## InB2N3 [Fmm2], on the lattice of GaB2N3
DFT-LDA results
theoretical band gap: 2.30 eV

## TlO4Cl [F-43m], biaxial ε∥ = +3%, (001) plane
HSE results
theoretical band gap: 6.21 eV

## MgLu2O4 [I4/mmm]
GGA-PBEsol results
theoretical band gap: 3.17 eV

## Al4S3Se3 [P2/m], -1.5% [100] uniaxial strain
PBEsol+D3(BJ) results
theoretical band gap: 0.54 eV

## Na2PtH4 [I4/mmm], +1.5% biaxial strain in the (100) plane
GLLB-SC results
theoretical band gap: 5.26 eV

## pyrochlore In2Ge2O7, P = 4.5 GPa
GGA-PBEsol results
theoretical band gap: 1.51 eV
experiment: In2Ge2O7 (C2/m) at ambient pressure: band gap = 4.43 eV

## SnMoTeO8 [P3m1]
HSE06@PBE results
theoretical band gap: 3.21 eV

## Pt3NiGeSi3 [Pm], P = 16 GPa
GGA-PBEsol results
theoretical band gap: 0.00 eV

## Al4SbP3 [P-43m], -1% uniaxial strain along [001]
HSE06@PBE results
theoretical band gap: 1.17 eV

## PbSnI6 [R3]
DFT-LDA results
theoretical band gap: 0.63 eV

## PbZrO3 [Amm2], biaxial ε∥ = +2.4%, (001) plane
HSEsol results
theoretical band gap: 3.59 eV

## WSeTe, ultrathin sheet, in-plane εxx = εyy = +2%
HSE06@PBE results
theoretical band gap: 1.55 eV

## ZrTi3O8 [P-4m2], -1.5% [001] uniaxial strain
GFN1-xTB (tight binding) results
theoretical band gap: 1.60 eV

## KTaS3 [R3m], P = 2 GPa
HSE results
theoretical band gap: 0.90 eV

## 24R-SiC, biaxial ε∥ = +3.6%, (0001) plane
DFT-LDA results
theoretical band gap: 1.42 eV
experiment: unstrained SiC (24R, R3m): band gap = 2.73 eV

## VS2 [P-3m1]
r²SCAN+rVV10 results
theoretical band gap: 0.00 eV

## Mg2GaAl3O8 [Cm], +0.75% [010] uniaxial strain
GGA-PBEsol results
theoretical band gap: 3.35 eV

## rhombohedral perovskite CsGeCl3, -0.75% [1-100] uniaxial strain
GGA-PBEsol results
theoretical band gap: 1.93 eV

## Cs3RbPt2Cl12 [P-4m2], +2.25% shear strain between [001] and [100]
GGA-PBE results
theoretical band gap: 1.98 eV

## Sn3GeO8 [Cmmm]
HSE results
theoretical band gap: 2.26 eV

## TiSiN2O [Cc], under biaxial strain of +2.4% in the (001) plane, other dimensions fixed
LAK results
theoretical band gap: 2.80 eV

## ReTe2, ultrathin sheet
GGA-PBEsol results
theoretical band gap: 0.00 eV

## ZnSiN2 [R3m]
B3LYP results
theoretical band gap: 2.58 eV

## GeO2 [Pccn]
HSE06@PBE results
theoretical band gap: 5.16 eV
experiment: GeO2 (rutile, P42/mnm): band gap = 4.68 eV